First-principles data

rev-vdW-DF2 gives NiF2 on Ni-terminated delta-Ni2Si(100) (axes b < a < c) (remark: this method missed its lab check on binding energies; a pose with a barely broken bond is lower; some starts fell apart, so it may be short-lived) a harmonic ΔG_ads at 200 °C, 10 Pa of -1.67 eV, a harmonic ΔG_ads at 300 °C, 10 Pa of -1.41 eV and a harmonic ΔG_ads at 400 °C, 10 Pa of -1.16 eV.
RPBE//rev-vdW-DF2 gives HCOOH on Mo(321) (remark: the same calculation in rev-vdW-DF2 missed its lab check on binding energies) a harmonic ΔG_ads at 200 °C, 10 Pa of 0.21 eV, a harmonic ΔG_ads at 300 °C, 10 Pa of 0.47 eV and a harmonic ΔG_ads at 400 °C, 10 Pa of 0.73 eV.
r²SCAN+rVV10//rev-vdW-DF2 gives atomic I adsorbed on Ru(0001) (remark: the same calculation in rev-vdW-DF2 missed its lab check on binding energies) a harmonic ΔG_ads at 200 °C, 10 Pa of -2.89 eV, a harmonic ΔG_ads at 300 °C, 10 Pa of -2.68 eV and a harmonic ΔG_ads at 400 °C, 10 Pa of -2.47 eV.
rev-vdW-DF2 predicts that SiHBr3 adsorbed on C49 TiSi2(021) with Si termination (a < c < b setting) (remark: this method missed its lab check on binding energies) has a harmonic ΔG_ads at 200 °C, 10 Pa of 0.87 eV, a harmonic ΔG_ads at 300 °C, 10 Pa of 1.12 eV and a harmonic ΔG_ads at 400 °C, 10 Pa of 1.37 eV.
r²SCAN+rVV10//rev-vdW-DF2 gives cyclo[C(CH2CH3)(SiH3)CHCHCHCH]/CoSi2(111) adsorption system (Si-terminated surface) (remark: the same calculation in rev-vdW-DF2 missed its lab check on binding energies) a harmonic ΔG_ads at 200 °C, 10 Pa of 0.68 eV, a harmonic ΔG_ads at 300 °C, 10 Pa of 0.94 eV and a harmonic ΔG_ads at 400 °C, 10 Pa of 1.19 eV.
optB88-vdW//rev-vdW-DF2 predicts that Ni(iPr-amd)2 adsorbed on Ni/Si-terminated NiSi(111) (iPr-amd: N,N'-diisopropylacetamidinate) (remark: the same calculation in rev-vdW-DF2 missed its lab check on binding energies) has a harmonic ΔG_ads at 200 °C, 10 Pa of -2.05 eV, a harmonic ΔG_ads at 300 °C, 10 Pa of -1.69 eV and a harmonic ΔG_ads at 400 °C, 10 Pa of -1.33 eV.
rev-vdW-DF2 gives CH3OH surface species on an MoSi2(112) slab (tetragonal, Si-terminated) (remark: this method missed its lab check on binding energies) a harmonic ΔG_ads at 200 °C, 10 Pa of 0.50 eV, a harmonic ΔG_ads at 300 °C, 10 Pa of 0.74 eV and a harmonic ΔG_ads at 400 °C, 10 Pa of 0.97 eV.